Computed values

- Ir-Al compound IrAl (space group No. 221), γ-line for a rigid shift of 1/2[1-11] on the (110) plane, ε_zz = −3% (z ∥ plane normal), enthalpy at the corresponding fixed σ_zz: RPBE on r²SCAN geometries (remark: not checked against measurements) generalized stacking fault energy (GSFE) at the end of the slip path, relaxed only normal to the fault plane 1696 mJ/m²